Crystal	Space group	Theory	Result	measured
LiBaPO4	P31c	HSE06	calculated E_gap 6.37 eV	-
HgGa2S4	Fd-3m	r2SCAN	ρ_calc 5.47 g/cm^3; E_hull (compound itself excluded from the hull) 122 meV atom⁻¹; cohesive energy of the solid 3.12 eV per atom	HgGa2S4 (defect chalcopyrite, I-4): density = 5 g/cm³
LaAcBr2	P-3m1	r2SCAN+rVV10	ρ_calc 7.26 g/cm^3; E_hull (compound itself excluded from the hull) 52 meV atom⁻¹; cohesive energy of the solid 4.31 eV per atom; density of states at the Fermi level 0.42 per eV per atom	-
NbRhSi	Pnma	r2SCAN	average C_abs/V of a small sphere in water (λ = 700–1350 nm) 3.1 μm² per μm³; average C_abs/V of a small sphere in water (λ = 400–700 nm) 11.5 μm² per μm³	-
Pd5AgP	P4/mmm	PBEsol	electrical resistivity at 300 K 9.4 μΩ cm	-
Sb2Te2Se	Cm	rev-vdW-DF2	ρ_calc 6.15 g/cm^3; E_hull (compound itself excluded from the hull) 38 meV atom⁻¹	-
RhSbS	P2_13	HSE06	calculated lowest direct bandgap 1.83 eV	-
Zr7Zn	Cmm2	PBEsol	lowest intraband plasma frequency over all polarization directions 1.64 eV; maximum plasma frequency over all directions 2.57 eV; rms electron velocity at the Fermi level 1.79 10⁵ m/s; ρλ figure of merit 21.1 10⁻¹⁶ Ω m²; best-axis ρλ product 15.7 10⁻¹⁶ Ω m²; (ρλ)_max (worst axis) 31.7 10⁻¹⁶ Ω m²	-